Crystal; Space group; Method; Computed band gap [eV]
SrYb(OH)2Br2; P3m1; hybrid DFT (HSE06); 2.24
Cu2AlBSe4; I-4; hybrid DFT (HSE06); 2.64
ZrTi3Ge2; I4mm; DFT (r2SCAN); 0.00
orthorhombic CdF8GeLi2; Cmmm; DFT (r2SCAN); 5.00
cubic F6GaPa; Fm-3m; DFT (r2SCAN); 2.57
orthorhombic Cs2Te3Ti; Cmcm; hybrid DFT (HSE06); 1.16
orthorhombic F4KNp; Cmmm; hybrid DFT (HSE06); 3.52
monoclinic Cs4O4Th; C2/m; hybrid DFT (HSE06); 3.13
hexagonal Se2SnTa; P63/mmc; DFT (r2SCAN); 0.00
monoclinic Br8Ca3Cu2; C2/m; r2SCAN+rVV10; 2.69
monoclinic BeCl3K; C2/m; r2SCAN+rVV10; 6.51
monoclinic Cl6FeMnTl2; C2/m; hybrid DFT (HSE06); 3.47